Computed values

As measured, LiInS2 (Pna21) has a band gap of 3.6 eV. With r2SCAN+D3(BJ), we obtain for chalcopyrite lithium thioindate a calculated widest gap near the Fermi level of 2.695 eV and a calculated gap between filled and empty levels of 2.695 eV.
Calculations on the point defect Tl$_{Mg}$ in ordered KMg$_{0.5}$Zn$_{0.5}$F$_3$ (Fm$\bar{3}$m) (doped with 25% thallium) with r2SCAN+D3(BJ) yield a calculated widest gap near the Fermi level of 3.459 eV and a calculated gap between filled and empty levels of 0.538 eV.
With HSE06@PBE, we obtain for BNbO$_4$ (I4$_1$/amd) a calculated widest gap near the Fermi level of 4.955 eV and a calculated gap between filled and empty levels of 4.955 eV.
As measured, undoped SnO2 (P42/mnm) has a band gap of 3.5 eV (approximate). Calculations on a neutral O vacancy in rutile SnO2 (P42/mnm) (24-atom cell) with HSE06 yield a calculated widest gap near the Fermi level of 1.643 eV and a calculated gap between filled and empty levels of 1.643 eV.